DFT results

CdZn4S4Se (R3m), (11-20) surface, 7.8 Å film by Stillinger-Weber (force field) → specific surface energy 1.05 J/m²
GaAlNAs (11-20) (#156), t_film = 7.1 Å by PET-OMat-S (machine-learned potential) → specific surface energy 0.09 J/m²
TiTaNbC3 (110) (#107), t_film = 8.8 Å by MACE-MPA-0 (machine-learned potential) → specific surface energy 1.90 J/m²
wurtzite gallium(III) antimonide (11-20) (#186), t_film = 6.4 Å by PBE+D3 (remark: doubtful: it includes the strain energy of another functional's geometry) → specific surface energy 0.56 J/m²
ZrTaC2 (11-20) (#166), t_film = 6.4 Å by PBE (remark: doubtful: it includes the strain energy of another functional's geometry) → specific surface energy 3.31 J/m²
Al2PSb (P3m1), (11-20) surface, 8.2 Å film by WC (remark: doubtful: it includes the strain energy of another functional's geometry) → specific surface energy 0.57 J/m²
Ni2Ga3 (P-3m1), (0001) surface, 9.8 Å film by SevenNet-0 (machine-learned potential) → specific surface energy 1.06 J/m²
B1 zinc monoxide (001), t_film = 4.3 Å by LDA (remark: doubtful: it includes the strain energy of another functional's geometry) → specific surface energy 1.03 J/m²
AgAuS (100) (#63), t_film = 8.9 Å by WC (remark: doubtful: it includes the strain energy of another functional's geometry) → specific surface energy 0.18 J/m²
hexagonal ferrous selenide (11-20), t_film = 3.8 Å by MACE-MPA-0 (machine-learned potential) → specific surface energy 0.12 J/m²
titanium orthosilicate (TiSiO4) (#31), (100) surface plane, t_film = 8.5 Å by PBEsol (remark: doubtful: it includes the strain energy of another functional's geometry) → specific surface energy 1.55 J/m²
GaAl4P5 (11-20) (#160), t_film = 3.9 Å by SCAN (remark: doubtful: it includes the strain energy of another functional's geometry) → specific surface energy 0.82 J/m²
AgSe (010) (#15), t_film = 4.1 Å by PBEsol (remark: doubtful) → specific surface energy 0.75 J/m²
Al2SeS (100) (#31), t_film = 5.6 Å by LDA (remark: doubtful: it includes the strain energy of another functional's geometry) → specific surface energy 0.78 J/m²
MgGeN2 (P3m1), (11-20) surface, 9.6 Å film by LAK (remark: doubtful: it includes the strain energy of another functional's geometry) → specific surface energy 1.26 J/m²
C49 hafnium digermanide (001), t_film = 5.6 Å by PBE (remark: doubtful: it includes the strain energy of another functional's geometry) → specific surface energy 1.22 J/m²
Na3LiS4 (P-6m2), (11-20) surface, 10.8 Å film by PBEsol → specific surface energy 0.37 J/m²
zinc silicon nitride (ZnSiN2) (#156), (11-20) surface plane, t_film = 6.1 Å by PET-MAD-S 1.6+D3(BJ) (machine-learned potential) → specific surface energy 1.50 J/m²
CaAl2Si2 (11-20) (#164), t_film = 6.2 Å by PBE (remark: doubtful: it includes the strain energy of another functional's geometry) → specific surface energy 1.01 J/m²
Rh2O3 (R-3c), (0001) surface, 4.7 Å film by revPBE (remark: doubtful: it includes the strain energy of another functional's geometry) → specific surface energy 0.96 J/m²
Ti2SiTe6 (010) (#12), t_film = 5.4 Å by PET-OMat-S (machine-learned potential) → specific surface energy 0.42 J/m²
CaZn2Sb2 (10-11) (#164), t_film = 13.8 Å by optB86b-vdW (remark: doubtful: it includes the strain energy of another functional's geometry) → specific surface energy 0.46 J/m²
hexagonal close-packed yttrium (0001), t_film = 8.4 Å by WC (remark: doubtful: it includes the strain energy of another functional's geometry) → specific surface energy 1.08 J/m²
Ni3Sb4 (001) (#12), t_film = 5.2 Å by PET-OMat-S (machine-learned potential) → specific surface energy 0.28 J/m²